SevenNet-l3i5 (machine-learned potential) run on tetragonal PbSr4Te5 (I4/m) finished: mean atomic volume = 37.8 Å³ per atom